Simulation summary

HCOOH adsorbed on the clean Ir(111) surface, coverage 0.98 per nm², intact
functional: rev-vdW-DF2
shortest O(adsorbate)-Ir(surface) bond length: 2.18 Å